Calculated properties

formula  space group  system  method  remark  result
WSnO4  Pnna  +2.4% biaxial strain in (010), no Poisson relaxation  CHGNet 0.3.0 (machine-learned potential)  -  E(ε) − E(0) 7.551 meV/atom; average of the two in-plane principal stresses (tension taken as positive) 3.022 GPa
Pb2TiSnO6  Fm-3m  +3% axial strain in the [001] direction  CHGNet 0.3.0 (machine-learned potential)  -  E(ε) − E(0) 5.841 meV/atom; σ_uniaxial (tensile > 0) 4.767 GPa
InGa2As3  I-4m2  (001) plane strained biaxially by +1.6%  RPBE  -  E(ε) − E(0) 3.470 meV/atom; average of the two in-plane principal stresses (tension taken as positive) 1.271 GPa
ordered Ga0.2Al0.8As  R3m  +3.6% biaxial strain in (0001), no Poisson relaxation  PET-MAD-S 1.6 (machine-learned potential)  -  E(ε) − E(0) 29.41 meV/atom; average of the two in-plane principal stresses (tension taken as positive) 5.298 GPa
Na4SiO4  P-1  uniaxially strained by -3% along [010], zero transverse strain  PET-OMat-S (machine-learned potential)  -  E(ε) − E(0) 4.211 meV/atom; σ_uniaxial (tensile > 0) -3.476 GPa
MgCdZn2S4  Pm  +1.5% biaxial strain in the (001) plane  PET-MAD-S 1.6 (machine-learned potential)  -  E(ε) − E(0) 3.357 meV/atom; average of the two in-plane principal stresses (tension taken as positive) 1.645 GPa
ZrSnS2Se2  -  sheet, -1.5% in-plane biaxial strain  PBE  -  E(ε) − E(0) 4.509 meV/atom; mean in-plane 2D stress (positive = tensile) -1.167 N/m
IrCo2  P3m1  -1% uniaxial strain along [1-100]  MACE-MPA-0 (machine-learned potential)  -  E(ε) − E(0) 1.581 meV/atom; σ_uniaxial (tensile > 0) -4.108 GPa
InGaN2  P3m1  +2.4% shear strain between [0001] and [1-100]  PET-OMat-S+D3(BJ) (machine-learned potential)  -  E(ε) − E(0) 1.539 meV/atom; τ_shear 1.514 GPa
ReMoO6  P4/mmm  (001) plane strained biaxially by +1.6%  PBEsol  doubtful  E(ε) − E(0) 12.95 meV/atom
SnSi6Ge7  C2  -0.5% biaxial strain in the (100) plane  PBEsol  -  E(ε) − E(0) 0.519 meV/atom; average of the two in-plane principal stresses (tension taken as positive) -0.757 GPa
2H-SnS2  P-3m1  -1% uniaxial strain along [1-100]  PBE+D3(BJ)  -  E(ε) − E(0) 0.828 meV/atom; σ_uniaxial (tensile > 0) -1.151 GPa
Li2Ag3  I4/mmm  +0.8% biaxial strain in the (001) plane  PBEsol  -  E(ε) − E(0) 0.292 meV/atom; average of the two in-plane principal stresses (tension taken as positive) 0.482 GPa
Ta2NbWO8  C2/m  (001) plane strained biaxially by +1.2%  PET-OMat-S (machine-learned potential)  doubtful: it relaxed to a cell whose proportions differ from the given one's by over 8%  E(ε) − E(0) 1.781 meV/atom; average of the two in-plane principal stresses (tension taken as positive) 1.878 GPa
LaFe2P2  I4/mmm  +1.6% biaxial strain in (001), no Poisson relaxation  PBE  doubtful  E(ε) − E(0) 8.399 meV/atom
GaAl4P2Sb3  R3m  -2.25% biaxial strain in the (10-10) plane  LDA  -  E(ε) − E(0) 10.95 meV/atom; average of the two in-plane principal stresses (tension taken as positive) -3.175 GPa
SrSn2Si2  P-3m1  +0.75% axial strain in the [0001] direction  PBE  -  E(ε) − E(0) 0.185 meV/atom; σ_uniaxial (tensile > 0) 0.338 GPa
CuAl7  C2/m  (001) plane strained biaxially by -2.4%  EAM (force field)  -  E(ε) − E(0) 14.97 meV/atom; average of the two in-plane principal stresses (tension taken as positive) -7.070 GPa
zinc-blende AlP  F-43m  (111) plane strained biaxially by -1.6%  GFN1-xTB (tight binding)  -  E(ε) − E(0) 5.470 meV/atom; average of the two in-plane principal stresses (tension taken as positive) -2.631 GPa
BaSnF6  R-3  +0.75% biaxial strain in the (0001) plane  PET-OMAD-S (machine-learned potential)  -  E(ε) − E(0) 0.419 meV/atom; average of the two in-plane principal stresses (tension taken as positive) 0.600 GPa
TaNb2N3  Cm  +3% biaxial strain in (001), no Poisson relaxation  PBE  -  E(ε) − E(0) 43.16 meV/atom; average of the two in-plane principal stresses (tension taken as positive) 19.87 GPa
beta-Si3N4  P63/m  -2.4% biaxial strain in the (0001) plane  PBEsol  -  E(ε) − E(0) 21.42 meV/atom; average of the two in-plane principal stresses (tension taken as positive) -13.71 GPa
Al2O3  R3m  (0001) plane strained biaxially by -0.75%  PBEsol  -  E(ε) − E(0) 1.846 meV/atom; average of the two in-plane principal stresses (tension taken as positive) -4.321 GPa
Sb4Se3SI4  Pm  +2% axial strain in the [100] direction  LDA  doubtful: it includes the strain energy of another functional's geometry  E(ε) − E(0) 3.003 meV/atom
PtNi3GeSi3  Pm  +3% axial strain in the [001] direction  SevenNet-l3i5 (machine-learned potential)  -  E(ε) − E(0) 3.259 meV/atom; σ_uniaxial (tensile > 0) 2.646 GPa
YLuO3  R32  +2% biaxial strain in (11-20), no Poisson relaxation  PBE  -  E(ε) − E(0) 10.20 meV/atom; average of the two in-plane principal stresses (tension taken as positive) 5.809 GPa
Pt3Ag  Cmmm  -0.5% axial strain in the [001] direction  PET-OMat-S (machine-learned potential)  -  E(ε) − E(0) 0.281 meV/atom; σ_uniaxial (tensile > 0) -1.163 GPa
PtNiSi2  Pmc21  +3.6% axial strain in the [010] direction  CHGNet 0.3.0 (machine-learned potential)  -  E(ε) − E(0) 1.777 meV/atom; σ_uniaxial (tensile > 0) 1.196 GPa
PbCdI4  P3m1  +3.6% biaxial strain in the (0001) plane, other dimensions held  revPBE+D3(BJ)  -  E(ε) − E(0) 12.51 meV/atom; average of the two in-plane principal stresses (tension taken as positive) 1.394 GPa
wurtzite InN  P63mc  (0001) plane strained biaxially by -0.75%  PET-OMAD-S (machine-learned potential)  -  E(ε) − E(0) 1.255 meV/atom; average of the two in-plane principal stresses (tension taken as positive) -1.745 GPa
Nb2SSe3  P-6m2  +1.5% biaxial strain in the (0001) plane  PBE+D3(BJ)  -  E(ε) − E(0) 5.711 meV/atom; average of the two in-plane principal stresses (tension taken as positive) 2.833 GPa
Ca2OsH6  Fm-3m  +2% biaxial strain in the (110) plane, other dimensions held  MACE-MPA-0 (machine-learned potential)  -  E(ε) − E(0) 3.960 meV/atom; average of the two in-plane principal stresses (tension taken as positive) 2.919 GPa